Q: What does r2SCAN meta-GGA give for Hf5WCo4 in P4/mmm?
A: The average volume per atom is 16.4 Å3/atom.